DFT results

cubic InPtK (space group F-43m) by PW91 -> density of states within about 0.2 eV of the Fermi level 0.471 states/eV per atom, mean Fermi velocity 4.544 10⁵ m/s
trigonal NiPdCo (space group P-3m1) by GGA-PBEsol -> lattice constant a 2.587 Å, lattice constant c 12.42 Å, density 10.34 g/cm³, mean distance to the nearest neighbour 2.518 Å
rhombohedral Ga3InO6 (space group R3) by DFT-LDA -> electron effective mass 0.20 m_e
trigonal AlGa3As4 (space group P3m1), uniaxially strained by -0.75% along [0001] by GFN1-xTB (tight binding) -> lowest optical phonon at the zone centre (negative if imaginary) 39.30 cm⁻¹
SnSi9C2 (space group Cm) by SCAN -> density of states within about 0.4 eV of the Fermi level 0.099 states/eV per atom
cubic Mn2La2O7 (space group Fd-3m), cell parameters taken from Y2Mn2O7 by HSE03 -> calculated band gap 2.62 eV
orthorhombic MgBaTe2O7 (space group Ama2), uniaxially strained by -1.5% along [100] by LAK -> calculated band gap 3.01 eV
AlTa3C2 MAX phase by LAK -> density of states within about 0.4 eV of the Fermi level 0.157 states/eV per atom
W2STe3 (space group P-3m1) by r²SCAN (remark: doubtful: the gap is so narrow that the bands may be crossed or inverted) -> calculated smallest direct gap 0.060 eV
MoWS2Se2, nanosheet, uniaxial strain of +3.2% parallel to the shortest primitive vector, no Poisson relaxation by r²SCAN -> ionization potential 5.66 eV
PtCu4 (space group Immm) by MACE-MPA-0 (machine-learned potential) -> volume 12.8 Å³/atom
monoclinic TaFeO4 (space group P2/c) by HSE -> magnetic moment 0.83 μB/atom
cubic Al3Ir (space group Pm-3m) by r2SCAN+rVV10 -> transverse speed of sound in a polycrystal 3.079 km/s, elastic Debye temperature 424.0 K
Bi2Sb2Te3Se3, nanosheet, -0.8% in-plane biaxial strain by r2SCAN+D3(BJ) -> electron affinity 4.74 eV
monoclinic PtSnS4 (space group C2/m), uniaxially strained by -1.5% along [001] by PBE+D3(BJ) -> electron effective mass 0.58 m_e
ScSbSeTe2, nanosheet by GGA-PBEsol -> hole mass (harmonic mean over directions) 0.203 m_e